Compound; Symmetry; Theory; Formation energy per atom [eV/atom]
ordered PtGe0.25Si0.75; No. 6; PET-OMat-S (machine-learned potential); -0.61